First-principles data

r2SCAN run on tetragonal CdCr8Ge3S16 (No. 115) finished: volume = 19.5 Å^3/atom
PBE run on cubic RbPdF3 (No. 221) finished: volume = 16.5 Å^3/atom